r2SCAN+rVV10//rev-vdW-DF2 gives H–I bond scission in adsorbed HI to give adatoms on fluorine-precovered Ru(0001) (11.8 F atoms/nm²) (cell cross-section 1.02 nm^2) (remark: the same calculation in rev-vdW-DF2 missed its lab check on clean surfaces' barriers; the clean surface's value is doubtful) an energy of the transition state less that on the clean surface, both relative to the gas of 0.78 eV.
PBEsol on r2SCAN geometries gives vacancy-mediated migration of Sn in WC (tungsten monocarbide) in No. 187 (occupying the W lattice site, associated with a missing W atom) (remark: the same calculation in r2SCAN missed its lab check) an activation energy of diffusion at a fixed vacancy concentration of 3.35 eV.
ωB97M-V//ωB97X-D3(BJ) predicts that the gas-phase reaction Sc(CH(CH3)2)Cl2 → ScCl2 + CH(CH3)2 (remark: not checked against measurements; unsure, as CCSD(T) disagrees) has a bond dissociation energy at 0 K of 2.65 eV.
r2SCAN+rVV10 predicts that rs-AlN with 25 cation% Be and 25 cation% Si (0 GPa, Al24Be12Si12N48 quasirandom supercell, single configuration) (remark: this method missed its lab check) has an energy relative to the wurtzite phase of 552.7 meV per formula unit.
HSE06 predicts that the point defect Cr(i) in zinc-blende ZnS in No. 216 (remark: a lower state may be missing; this method missed its lab check on levels) has a zero phonon line (electron capture at charge +2) of 2.34 eV, a relaxation energy (electron capture at charge +2) of 0.88 eV, an emission peak if radiative (electron capture at charge +2) of 1.45 eV and an emission width at 300 K (electron capture at charge +2) of 0.52 eV.
r2SCAN ΔSCF predicts that a nearest-neighbor Ti(Mg)–B(Mg) pair in MgO (magnesium monoxide) in No. 225 (charge +3, atom: B with 3 O at 1.40 to 1.41 Å and 3 Mg at 2.44 Å, part of the defect) (remark: such values missed their lab check, which had only other elements) has a core-level B 1s binding-energy shift (relative to B on Mg's site at charge +1) of 0.59 eV, an initial-state part of the B 1s shift (relative to B on Mg's site at charge +1) of 0.55 eV and a final-state (screening) part of the B 1s shift (relative to B on Mg's site at charge +1) of 0.04 eV.
PBEsol predicts that the band of the Si-O stretch of OH bonded to Hf and Si (one mode per cell) at the reacting site before the step O-HfCl3* + HCOOH → O-HfCl2(O2CH)* + HCl (earlier: HfCl4 binds at O-H and loses Cl as HCl) on (101)-oriented alpha-cristobalite SiO2 with 4.9 Q3 Si-OH surface sites per nm² (supercell cross-section 1.6 nm²) (remark: such values missed their lab check in r2SCAN+rVV10; less sure, as it couples to atoms that were held) has a harmonic wavenumber of 807 cm-1.
r²SCAN predicts that InP (indium monophosphide) in No. 186 (hexagonal wurtzite, shear plane (0001), shear direction [1-100], cell otherwise free to deform) has a strain normal to the plane (at 1.4% shear strain) of 0.0 %, a strain normal to the plane (at 3.5% shear strain) of 0.0 %, a strain normal to the plane (at 7% shear strain) of 0.0 %, a strain normal to the plane (at 10.5% shear strain) of 0.0 %, a strain normal to the plane (at 14% shear strain) of 0.0 % and a strain normal to the plane (at 17.5% shear strain) of 0.0 %.
PBEsol ΔSCF on r2SCAN+rVV10 geometries gives a surface Ti atom (bonded to 8 Si, and to C of the adsorbate; 0.1 Å below the adsorbate-free surface's top heavy atom) beside intact adsorbed CH2 on bare (001) surface of C54-TiSi2 (coverage 0.64 × 10¹⁴ cm⁻²) (remark: its lab check passed, but had no case like this; the thin slab distorts; the surface is metastable, as it has a lower form; its calibration, in a metal, may not carry over) a core-level Ti 2p3/2 binding energy (from the Fermi level, calibrated to one measured line) of 453.69 eV.
detailed balance with unit sticking on rev-vdW-DF2 predicts that adsorbed CH3I on Sc–Si-terminated ScSi(010) (lattice constants ordered c < a < b) (remark: this method missed its lab check on binding energies) has a log10 of the desorption rate constant in s⁻¹ (200 °C) of 5.6, a log10 of the desorption rate constant in s⁻¹ (300 °C) of 7.2 and a log10 of the desorption rate constant in s⁻¹ (400 °C) of 8.2.
ωB97M-V//ωB97X-D3(BJ) predicts that the process e⁻ + Nb(CF3)Cl4 → NbCl4 + CF3⁻ (dissociative attachment, gas phase) (remark: not checked against measurements) has a thermochemical threshold energy at 0 K of -0.43 eV.
LAK on r2SCAN geometries gives cubic ZnS (F-43m) with Al on 6.25% of the Zn sites (1.6×10²¹ cm⁻³) (periodic array of neutral dopants, at the undoped r2SCAN lattice, no spin-orbit coupling) (remark: not checked against measurements) a shift of the valence band edge on doping (aligned at the host's cores) of -0.134 eV, a spectral weight kept by the valence band edge of 94 %, a share of the valence band edge on Al of 0.3 %, a shift of the conduction band edge on doping (aligned at the host's cores) of -0.077 eV, a spectral weight kept by the conduction band edge of 100 % and a share of the conduction band edge on Al of 3.0 %.
r2SCAN ΔSCF on r2SCAN+rVV10 geometries gives a C atom (bonded to H and 2 C; one of 5 alike) of intact adsorbed benzaldehyde on O/TiN(111) (1 ML in bulk-continuation N sites, 1/3 of the O present as OH) (coverage 1.08 × 10¹⁴ cm⁻²) (remark: not checked against measurements; an idealized termination; a bond of the surface opens) a core-level C 1s binding-energy shift (relative to C bonded to H and 2 C in gaseous benzaldehyde, a mean over 5 such atoms, after adding the adsorbate-free surface's work function) of -2.82 eV, an initial-state part of the C 1s shift (relative to C bonded to H and 2 C in gaseous benzaldehyde, a mean over 5 such atoms, after adding the adsorbate-free surface's work function) of -1.08 eV and a final-state (screening) part of the C 1s shift (relative to C bonded to H and 2 C in gaseous benzaldehyde, a mean over 5 such atoms, after adding the adsorbate-free surface's work function) of -1.74 eV.
r2SCAN on HSE06 geometries predicts that the point defect Nb(C) in C (carbon) in No. 227 (charge 0, spin 1/2, about D2d symmetry, nucleus: Nb with 12 C at 1.89 to 2.59 Å, part of the defect and with the most spin) (remark: transition-metal guests' couplings missed their lab check; the orbital term is left out, and may be large; in a test radical the isotropic part was over 25% off the all-electron value) has an axial ⁹³Nb hyperfine coupling b (A∥ = a + 2b) of -67.0 MHz.
PBEsol gives the band of the antisymmetric deformation of CH3 bonded to Si (mixed with the antisymmetric deformation of CH3 bonded to N; 7 modes per cell) at the reacting site after the step SiMe3(NMe2) → SiMe3* + NMe2* on ZrO2(-111) (monoclinic, clean surface) (supercell cross-section 1.3 nm²) (remark: such values missed their lab check in r2SCAN+rVV10; the product may have lower forms) a harmonic wavenumber (intensity-weighted mean) of 1378 cm-1.
LAK on r2SCAN geometries predicts that a Zn atom (bonded to 4 O; 3.30 Å from the defect) at interstitial H (charge +1; as a hydroxyl; nearest metals Ga at 2.3 Å, Ga at 2.6 Å, Ga at 2.7 Å, Ga at 3.1 Å and Ga at 3.3 Å) in amorphous GaZnO_x (Ga/Zn = 2/1) (remark: such values missed their lab check; a learned potential made the glass; includes a lasting rearrangement of the glass) has a quadrupole coupling C_Q of ⁶⁷Zn of -20.1 MHz.
transition-state theory with Eckart tunneling on PBE0-D3(BJ)//ωB97X-D3(BJ) predicts that the vapor-phase ligand metathesis of TaI5 with SiH(CH3)3 giving TaHI4 and SiI(CH3)3 (remark: not checked against measurements) has a log10 of the rate constant in cm³ molecule⁻¹ s⁻¹ (100 °C, high-pressure limit) of -20.1, a log10 of the rate constant in cm³ molecule⁻¹ s⁻¹ (200 °C, high-pressure limit) of -19.1, a log10 of the rate constant in cm³ molecule⁻¹ s⁻¹ (300 °C, high-pressure limit) of -18.4 and a log10 of the rate constant in cm³ molecule⁻¹ s⁻¹ (400 °C, high-pressure limit) of -17.9.
a mean-field microkinetic model on rev-vdW-DF2 (worse than guessing on published processes) gives the thermal Cu(hfac)2/Zn(C2H5)2 ALD process for Cu on Cu(111) (doses: 10 Pa for 2 s then 100 Pa for 10 s, with 5 s purges, hfac: hexafluoroacetylacetonate) (remark: this model missed its lab check; the precursor already loosens a ligand as it lands; the model has no sink for the precursor's carbon, so any that stays limits growth; self-limited growth, with solid C favoured; the outcome rests on a by-product's vapour pressure, which is very unsure) a net Cu growth per cycle (100 °C) of 4.0 atoms/nm².
r2SCAN+rVV10 gives one Cu atom coadsorbed with 0.25 monolayer of S on Pt(111) (remark: this method missed its lab check on metal adatoms; the program warned about an electronic state; the added element's arrangement is assumed) an adsorption energy from the free atom (negative if bound) of -3.168 eV.
r2SCAN+rVV10 gives the etch step *GeCl2 + HCl(g) → *GeCl2-Cl + H (on 1 O) (HCl splitting its H-Cl bond; once the site has reacted with 2 HCl) on clean rutile GeO2(110) surface (supercell cross-section 1.07 nm²) (remark: not checked against measurements; an adsorbed atom ends beneath the surface; other bonds change too; sensitive to the slab's thickness) an energy of the same dissociation (from the separated reactants to its lowest product found, which may be bonded otherwise than in the equation) of -1.09 eV.
HSE06 on r2SCAN+rVV10 geometries predicts that orthorhombic (oIII, Pca2_1) ZrO2 with 3.12% of its oxygen sites left vacant without charge compensation (in-plane lattice fixed to that of the (111)-oriented polar phase under -2% biaxial strain, own lowest-energy orientation, Zr32O62 supercell) (remark: not checked against measurements) has an energy relative to the polar Pca21 film of 0.0 meV per formula unit.
HSE06 ΔSCF on r2SCAN+rVV10 geometries predicts that a Cl atom (in CH3AlCl; bonded to Al; accepting an H bond from O) of the adsorbed product of the step O-H* + AlMe2Cl → O-AlMeCl* + CH4 on a-Ta2O5 functionalized with OH at 4.7 groups/nm² (coverage 0.79 × 10¹⁴ cm⁻²) (remark: not checked against measurements; one small patch, and a learned potential made the glass; the surface is metastable, as it has a lower form; the product may have lower forms) has a core-level Cl 2p3/2 binding-energy shift (relative to Cl bonded to Al in gaseous AlMe2Cl) of -2.26 eV.
HSE06 on r2SCAN+rVV10 geometries gives Er-doped polar orthorhombic HfO2 (Pca2₁) with Er on 6.25% of cation sites and charge-compensating vacancies on 1.56% of O sites (film orientation (111), +2% biaxial strain, single quasi-random Hf30Er2O63 supercell, lowest unconstrained path located for switching 32 formula units) (remark: the saddle is unconfirmed; 4f levels left out) a theoretical band gap (at the transition state) of 5.51 eV.
RPBE//r2SCAN+rVV10 predicts that the reaction O-H* + WF6 → O-WF5* + HF (first ligand exchange) on hydroxylated monoclinic HfO2(-111) surface with terminal and bridging OH densities of 2.3 and 2.3 nm⁻², respectively (periodic surface cell, 1.31 nm²) (remark: not checked against measurements; a surface atom is also pulled from its site; other bonds change too) has a reaction energy (from the separated reactants to the separated products) of -0.65 eV.
LDA predicts that wurtzite AlN with O on 6.25% of the anion sites and compensating vacancies on 2.08% of the cation sites ((0001) film at +1% biaxial strain, Al47N45O3 cell, uniform polarization reversal through the layered hexagonal structure) has a spontaneous polarization (half the charge switched along c) of 126.6 μC/cm².
PBEsol at r2SCAN's lattice predicts that a nearest-neighbor N(O)–Al(Sc) pair in C-type scandium sesquioxide (charge +4, C1 symmetry, local vibrational mode: the highest of 6 found about its light atoms) (remark: its lab check passed, but had no case like this) has a harmonic wavenumber of 1231 cm-1.
PBEsol (partly with r2SCAN force constants) + T-matrix and Boltzmann transport predicts that Y on Si's site in 3C-SiC in F-43m (charge +1, 2 unpaired electrons, no free-carrier scattering, 1e20 defects/cm³) (remark: the same calculation in r2SCAN missed its lab check on dopants that give free carriers; the defect's scattering is probably a little low; leaves out scattering by the defect's spin or reorientation; may not be converged in the phonon mesh; from a small supercell, whose images affect the defect strongly) has a lattice thermal conductivity at 300 K (free paths limited by boundaries to 20 nm) of 28.3 W/(m K), a lattice thermal conductivity at 300 K (free paths limited by boundaries to 100 nm) of 58.5 W/(m K) and a lattice thermal conductivity at 300 K (free paths limited by boundaries to 1000 nm) of 86.9 W/(m K).
LAK on r2SCAN geometries predicts that an O atom (neighbours Ga at 1.83 Å (which has 5 O), Ga at 1.93 Å (6 O), Zn at 2.10 Å (4 O), Ga at 2.12 Å (5 O); 3.88 Å from the defect) at an O vacancy (charge +2; the missing O was bonded to 1 In, 1 Ga and 1 Zn; nearest metals Zn at 2.2 Å, In at 2.4 Å, Ga at 2.7 Å, Ga at 3.2 Å and Ga at 3.8 Å) in amorphous phase of In-Ga-Zn-O with 1:4:1 cation stoichiometry (remark: such values missed their lab check; a learned potential made the glass; the sign means little, as η is near 1) has a quadrupole coupling C_Q of ¹⁷O of -3.19 MHz and a field-gradient asymmetry η of 0.92.
rev-vdW-DF2 gives the transfer of one hydrogen atom from CH3CHCH2* to the surface, leaving CH2CHCH2*, on RhAl(110) (Al/Rh-terminated, 5.9 preadsorbed Al(CH3)/nm²) (cell cross-section 1.01 nm^2) (remark: not checked against measurements; the surface itself rearranges; an adsorbed state may be short-lived) a reaction energy (each species adsorbed separately) of 1.22 eV.
r2SCAN (VASP) gives interstitial Na at the intrinsic stacking fault on (111) in AlSb in F-43m (charge +1) a Bader charge of Na (on the lowest site in the fault) of 0.8 e, a shortest Na-Al distance (on the lowest site in the fault) of 2.946 Å, a Bader charge of Na (far from the fault) of 0.8 e and a shortest Na-Al distance (far from the fault) of 2.833 Å.
HSE06 on r2SCAN+rVV10 geometries gives polar Pca2₁ HfO2 with cation-site fractions of 3.12% Sc and 3.12% V (unstressed, one Hf30ScVO64 SQS, +P to −P along the lowest unconstrained path located, 32 f.u. switched) a theoretical band gap (at the transition state) of 3.73 eV.
RPBE//rev-vdW-DF2 predicts that the formation of 2 H* from surface-bound H2 on the (211) facet of Ir with 2.2 Cp rings per nm² already adsorbed (cell cross-section 1.82 nm^2) (remark: it may split as it lands; the saddle is mainly another motion than the bond's breaking) has an activation barrier from the adsorbed reactant of 0.21 eV.